DFT results

GeS2 (amorphous), reaction S-S + H2O → S-OH + H-S of one molecule with one S-S bond, at one 2.06 Å bond picked for a low transition state, with the attacked S bonded to 1 S and 1 Ge, and the leaving S to 1 S and 1 Ge at an angle of 100° to the bond, with the molecule beside it, before it reacts by r2SCAN+rVV10 (remark: a learned potential made the glass) → partial charge of the attacked sulfur from Bader analysis -0.32 e, net Bader charge on the departing S -0.30 e, Bader charge on the O atom of the molecule -1.23 e, Bader effective charge of the H atom that undergoes transfer 0.61 e